Calculations on MgO (Fm-3m) (pure shear stress on the (001) plane in the [100] direction) with DFT-r2SCAN yield an ε<sub>⊥</sub> (normal to the slip plane) at shear strain γ = 21% of 5.6 %, an ε<sub>⊥</sub> (normal to the slip plane) at shear strain γ = 24.5% of 9.2 %, an ε<sub>⊥</sub> (normal to the slip plane) at shear strain γ = 26.2% of 11.5 % and an ε<sub>⊥</sub> (normal to the slip plane) at shear strain γ = 28% of 14.1 %.
Calculations on SiC (P6<sub>3</sub>mc) (4H, (0001)[1-100] shear, all other stress components relaxed) with DFT-r2SCAN yield an ε<sub>⊥</sub> (normal to the slip plane) at shear strain γ = 1.4% of 0.0 %, an ε<sub>⊥</sub> (normal to the slip plane) at shear strain γ = 3.5% of 0.0 %, an ε<sub>⊥</sub> (normal to the slip plane) at shear strain γ = 7% of 0.1 %, an ε<sub>⊥</sub> (normal to the slip plane) at shear strain γ = 10.5% of 0.2 %, an ε<sub>⊥</sub> (normal to the slip plane) at shear strain γ = 14% of 0.3 % and an ε<sub>⊥</sub> (normal to the slip plane) at shear strain γ = 17.5% of 0.5 %.
With DFT-r2SCAN, we obtain for GaAs (F-43m) (under equibiaxial tensile strain in the (100) plane, relaxed along the normal) a strain along the plane normal under 22% biaxial strain of -27.1 %, a strain along the plane normal under 22.5% biaxial strain of -28.4 % and a strain along the plane normal under 23% biaxial strain of -32.7 %.
With DFT-r2SCAN, we obtain for TiN (Fm-3m) (in biaxial tension in (110), equal strains in the plane, free along its normal) (remark: run without spin, though a magnetic state lies lower at the highest stress; past the first instability in r2SCAN) a strain along the plane normal under 22% biaxial strain of -7.9 %, a strain along the plane normal under 24% biaxial strain of -8.6 %, a strain along the plane normal under 26% biaxial strain of -9.6 % and a strain along the plane normal under 28% biaxial strain of -11.0 %.